Computed values

Compound  System  Theory  Remark  Result
amorphous InGaZnO4 of low density (5.24 g/cm³)  O vacancy holding one H (charge 0; as H on metal; the missing O was bonded to 2 In and 2 Zn; nearest metals In at 2.0 Å, Zn at 2.2 Å, Zn at 2.2 Å, In at 2.2 Å and Ga at 2.7 Å)  LAK on r2SCAN geometries  not checked against measurements; a learned potential made the glass; it may ionize in a larger cell; this form is never the stable one in HSE06  second-moment width √M<sub>2</sub> of the full In, Ga and H ESR hyperfine envelope 66.2 mT; root-mean-square width of the entire electron spin resonance spectrum arising from indium, gallium and hydrogen hyperfine interactions (neglecting the nucleus that broadens it most) 20.5 mT; unpaired-spin participation ratio relative to the cell size (about 170 atoms) 0.042
amorphous Ga-Zn-O with Ga:Zn = 2:1  O vacancy holding one H (charge 0; as H on metal; the missing O was bonded to 2 Ga and 1 Zn; nearest metals Ga at 1.8 Å, Ga at 2.0 Å, Zn at 2.4 Å, Ga at 3.6 Å and Ga at 3.6 Å)  r²SCAN  not checked against measurements; a learned potential made the glass; it may ionize in a larger cell; this form is never the stable one in HSE06  second-moment width √M<sub>2</sub> of the full In, Ga and H ESR hyperfine envelope 160.9 mT; root-mean-square width of the entire electron spin resonance spectrum arising from indium, gallium and hydrogen hyperfine interactions (neglecting the nucleus that broadens it most) 28.4 mT; unpaired-spin participation ratio relative to the cell size (about 170 atoms) 0.025
amorphous In-Ga-Zn oxide (In:Ga:Zn = 1:3:2)  O vacancy with one H 3.6 Å away (charge 0; as H on metal; the missing O was bonded to 1 Ga and 3 Zn; the metals nearest to the vacant site are Zn at 1.4 Å, Ga at 1.8 Å, Ga at 3.2 Å, Zn at 3.4 Å and Ga at 3.6 Å)  HSE06 on r2SCAN geometries  not checked against measurements; a learned potential made the glass; this form is never the stable one in HSE06  second-moment width √M<sub>2</sub> of the full In, Ga and H ESR hyperfine envelope 64.2 mT; root-mean-square width of the entire electron spin resonance spectrum arising from indium, gallium and hydrogen hyperfine interactions (neglecting the nucleus that broadens it most) 3.7 mT; unpaired-spin participation ratio relative to the cell size (about 170 atoms) 0.031
amorphous oxide with a metal composition of In:Ga:Zn = 1:1:2  O vacancy with one H 4.0 Å away (charge 0; as H on metal; the missing O was bonded to 2 In and 2 Zn; the metals nearest to the vacant site are Ga at 1.8 Å, In at 2.0 Å, Zn at 2.1 Å, Zn at 2.8 Å and Zn at 3.3 Å)  r²SCAN  not checked against measurements; a learned potential made the glass; this form is never the stable one in HSE06  second-moment width √M<sub>2</sub> of the full In, Ga and H ESR hyperfine envelope 75.0 mT; root-mean-square width of the entire electron spin resonance spectrum arising from indium, gallium and hydrogen hyperfine interactions (neglecting the nucleus that broadens it most) 33.4 mT; unpaired-spin participation ratio relative to the cell size (about 160 atoms) 0.065
amorphous oxide with a metal composition of In:Ga:Zn = 1:3:6  O vacancy holding one H (charge 0; as H on metal; the missing O was bonded to 1 Ga and 3 Zn; nearest metals Zn at 1.5 Å, Zn at 1.9 Å, Zn at 2.3 Å, Ga at 2.5 Å and In at 3.6 Å)  r²SCAN  not checked against measurements; a learned potential made the glass; it may ionize in a larger cell; this form is never the stable one in HSE06  second-moment width √M<sub>2</sub> of the full In, Ga and H ESR hyperfine envelope 20.9 mT; root-mean-square width of the entire electron spin resonance spectrum arising from indium, gallium and hydrogen hyperfine interactions (neglecting the nucleus that broadens it most) 5.6 mT; unpaired-spin participation ratio relative to the cell size (about 150 atoms) 0.056